Crystal & Symmetry & Method & net magnetization [Bohr magnetons per atom] \\
\hline
NiIrGe2 & P21/m & DFT (r2SCAN) & 0.00 \\